Simulation summary

PET-OMAD-S (machine-learned potential) gives Zr substituting for Sc in Sc2PdAu (P4/mmm) (1 in 16) a substitution energy of 0.68 eV.
DSH predicts that the Va_O⁰ defect (site 5 of 6) in Mg2CuTeO6 (#1) (30-atom cell) (remark: doubtful) has a calculated largest gap near E_F of 3.517 eV.